According to vdW-DF2, neutral copper on the sulfur site (5-fold site) in CuKS3Th (Cmcm, #63) (36-atom cell) has a net spin moment of the cell of 1 μB and a largest spin moment on one atom of 0.112 μB.

At the DFT-PBEsol level, the (11-20) surface of Ag6TeO6 (R-3) (10.3 Å film) shows a calculated smallest direct gap of 0.469 eV.

At the DFT-PBEsol level, FeNiSi2Zr (I-4m2, #119) shows a volume of 13.3 Å³ per atom.

At the DFT (r2SCAN) level, AgIn8 (I4/mmm, #139) shows an energy of formation of 0.02 eV per atom.

At the DFT-PBEsol level, neutral iridium on the silicon site in CoIrSi2Sr2 (P-4m2, #115) (24-atom cell, from the pure elements) shows a defect formation energy of 2.89 eV.

According to DFT (LDA), neutral silver on the sodium site (site 2 of 2) in AgCl6Na2Pb (R3, #146) (30-atom cell, from the pure elements) (remark: doubtful: it includes the strain energy of another functional's geometry) has a defect formation energy of 3.06 eV.

At the hybrid DFT (HSE06) level, a germanium atom occupying an arsenic lattice site in monazite-type AsLaO4 (1 in 4) (remark: doubtful: two programs disagree under PBEsol) shows a substitution energy of 1.75 eV.

At the rev-vdW-DF2 level, GeS4Si (I41/a, #88) shows an energy of formation of -0.55 eV per atom.

According to hybrid DFT (HSE06), a (110) slab of F6GeTl2 (Fm-3m, #225) (6.0 Å film) has a calculated band gap of 6.15 eV.

At the MS2 level, Pb4SeTe3 (Cmmm) (remark: doubtful: it includes the strain energy of another functional's geometry) shows an energy of formation of -0.39 eV per atom.

At the hybrid DFT (HSE06) level, a (10-10) slab of Al3Ca3Sn2Zn (P-62m, #189) (6.3 Å film) shows a calculated band gap of 0.00 eV.

According to DFT (r2SCAN), a (10-10) slab of AlMo4Nb2Ti (R-3m, #166) (6.5 Å film) has a surface energy of 2.68 J/m².

According to MACE-MPA-0 (machine-learned potential), a copper atom occupying a gold lattice site in AuCaLaZn (F-43m, #216) (1 in 8) has a substitution energy of 1.41 eV.

At the DFT-PBEsol level, a manganese atom occupying a palladium lattice site in B2 AlPd (1 in 16) (remark: doubtful) shows a substitution energy of 1.45 eV.

At the PET-OMAD-S (machine-learned potential) level, CdCuP4Si2 (I-4, #82) shows a bulk modulus of 89 GPa.

According to DFT (r2SCAN), a tantalum atom occupying a niobium lattice site (14-fold site) in MoNb5Ti2 (I4/mmm, #139) (1 in 20) has a density of states within about 0.4 eV of the Fermi level of 1.386 states/eV per atom.

According to hybrid DFT (HSE06), a zirconium atom occupying a scandium lattice site in AuPdSc2 (P4/mmm, #123) (1 in 16) has a substitution energy of 0.78 eV.

According to HSE03, the (110) surface of WAlO4 (C2/m) (9.7 Å film) has a calculated band gap of 2.00 eV.

According to MS-PBEl, a sulfur atom occupying a phosphorus lattice site in C3N3P2Ti8 (P-3m1, #164) (16.7% S) has a density of states within about 0.4 eV of the Fermi level of 0.297 states/eV per atom.

At the MACE-MPA-0 (machine-learned potential) level, C2N3Zr5 (I4/mmm, #139) shows a shear modulus (Hill average) of 163.7 GPa, a Young's modulus (Hill average) of 404.9 GPa, an elastic constant C11 of 466.4 GPa, an elastic constant C12 of 165.9 GPa, an elastic constant C13 of 132.6 GPa and an elastic constant C33 of 512.6 GPa.

At the DFT-PBEsol level, BaH2SSr (C2/m, #12) shows a mean electron mass of 0.72 electron masses.

According to DFT (LDA), the (101) surface of Sc2Sb (P4/nmm) (7.3 Å film) has a density of states within about 0.2 eV of the Fermi level of 1.207 states/eV per atom.

According to PBEsol+D3(BJ), a tin atom occupying an antimony lattice site in GeNaSb (P63mc, #186) (1 in 8) has a calculated gap between filled and empty levels of 0.000 eV.

At the DFT-PBEsol level, Si substituting for Sb in PdPt2Sb2 (R-3m) (1 in 14) shows a density of states within about 0.4 eV of the Fermi level of 0.385 states/eV per atom.

At the DFT-PBEsol level, CrRh2 (P63/mmc, #194) shows a lowest optical phonon at the zone centre (negative if imaginary) of 63.87 cm⁻¹.

According to SevenNet-0 (machine-learned potential), MnSb2 (Pa-3) has a lowest optical phonon at the zone centre (negative if imaginary) of 58.48 cm⁻¹.

According to DFT-PBEsol, the (110) surface of Mn3Co (Fm-3m) (6.0 Å film) (remark: doubtful) has a density of states within about 0.2 eV of the Fermi level of 0.934 states/eV per atom, a spin polarisation near the Fermi level of 5.96 % and a largest spin moment on one atom of 3.026 μB.

At the DFT (r2SCAN) level, Ag3AuRh2Zn6 (I4mm, #107) shows a bulk modulus of 127 GPa.

At the SevenNet-0 (machine-learned potential) level, a sulfur atom occupying an oxygen lattice site in Cu2La4O (I4/mmm, #139) (1 in 5) shows a substitution energy of 3.08 eV.

At the rVV10 level, a freestanding sheet of CdCl2SSn (Cmcm, #63) (1 layer) shows a mean electron mass of 0.64 electron masses.

At the r²SCAN+SOC level, AuMg4Pd5 (P4/mmm, #123) shows a calculated band gap of 0.00 eV.

According to HSE12, a (100) slab of MoTa5 (C2/m, #12) (9.8 Å film) (remark: doubtful: it includes the strain energy of another functional's geometry) has a surface energy of 2.69 J/m².